O_i defect in amorphous In-Ga oxide, cation ratio In:Ga = 1:5, at a site where it rests at charge 0 as a peroxide ion, with O bonded to Ga at 1.88 Å, Ga at 1.96 Å, and O bonded to Ga at 1.87 Å by HSE06 (relaxed in HSE06) (remark: a learned potential made the glass; not checked against measurements, and a related check on crystals missed; one site in one model) => transition level ε(0/-1) measured down from the CBM 0.81 eV, transition level ε(-1/-2) measured down from the CBM 1.60 eV, transition level ε(0/-2) measured from the VBM 1.64 eV, acceptor ionization energy (0/-1) 2.03 eV, transition level ε(-1/-2) measured from the VBM 1.24 eV
*CHNH2 → *CNH2 + *H on the Al/Co-terminated CoAl(110) facet by RPBE//rev-vdW-DF2 (remark: the saddle is mainly another motion than the bond's breaking) => activation energy (Ea) relative to the adsorbed reactant state 0.19 eV
wurtzite GaN [P63mc], Mg substitutional on Ga, charge 0, spin 1/2, about C1 symmetry, nucleus: N with 3 Ga at 1.90 to 1.91 Å and 1 Mg at 2.05 Å, with the most spin, mean of 2 alike by r²SCAN on HSE06 geometries (remark: may not be the lowest state of this charge; the cell is far too small for this state) => e²Qq/h (¹⁴N) -1.69 MHz, spin density integrated over the atom's Voronoi cell 0.042 electrons
gas-phase reaction SeCl(NHtBu) → SeCl + NHtBu by PBE0-D3(BJ) => length of the Se-N bond to the dissociating ligand before dissociation 1.769 Å, total Mayer-Wiberg bond order to the leaving ligand 1.12, compliance-based force constant of the bond that breaks 377 N/m, net charge on the dissociating ligand in the undissociated reactant from Bader analysis -0.28 e, vertical electronic dissociation energy (unrelaxed fragments) 287 kJ mol⁻¹
a-Al2O3 slab with 7.2 surface OH per nm², reaction [C2F3O2]* + Mo(CO)6 → [C2F3O2]Mo(CO)5* + CO at a full inhibitor layer of CF3COOH (bound by CF3COOH + OH* → C2O2F3* + H2O; 3.6 per nm²), A = 1.11 nm² per cell by r²SCAN+rVV10 (remark: an unconfirmed saddle; one patch of a glass that a learned potential made; the slab has a lower form) => Bader charge of the reacting O atom at the transition state -1.23 e, Bader charge of the reacting Mo atom at the transition state 1.45 e, Bader charge of the reacting C atom at the transition state 1.16 e
aq. reaction producing H2O + Si(SiH3)3(OSiH2OH) from H2O2 + Si(SiH3)3(SiH2OH), solutes in molecular (undissociated) form, 1 M in pure water, implicit solvation only by ωB97M-V/SMD//B3LYP-D4 (remark: checked against only a few measurements) => ΔG at 25 °C -498.2 kJ mol⁻¹, change in electronic energy on reaction -514.3 kJ mol⁻¹
isolated Cl⁰–Cr⁰ atom pair, lowest-energy state found, with respect to the isolated atoms by scalar-relativistic CCSD(T) (remark: not checked against measurements) => interaction potential at an internuclear distance of 0.2 Å 7854.3 eV, interaction potential at an internuclear distance of 0.25 Å 5009.9 eV, interaction potential at an internuclear distance of 0.3 Å 3284.3 eV, interaction potential at an internuclear distance of 0.35 Å 2239.8 eV, interaction potential at an internuclear distance of 0.4 Å 1576.7 eV, interaction potential at an internuclear distance of 0.45 Å 1138.4 eV
gas-phase reaction Ru(EtCp)(dmpd) + SiH(NH2)3 → RuH(dmpd) + Si(NH2)3(cyclo[C(CH2CH3)CHCHCHCH]), second reactant: a molecular model of a hydride on nitride; surface modeled: silicon nitride; dmpd: 2,4-dimethylpentadienyl by ωB97X-D3(BJ) (remark: another of the model's groups binds in the highest saddle, which may lie too low) => ΔS‡ (298 K, 1 bar, singlet path, vs. separated reactants) -221.4 J/(mol K), ΔZPVE from the separated reactants to the singlet TS 9.0 kJ mol⁻¹